rev-vdW-DF2 predicts that N2 adsorbed on Ir(111) precovered with hexafluoroacetylacetonate at 1.9 per nm² (1.61 nm² cell, hfac: hexafluoroacetylacetonate) has a shortest N-Ir distance (adsorbate N, surface Ir) of 1.94 angstrom and a d_N–N of the adsorbed species of 1.12 angstrom.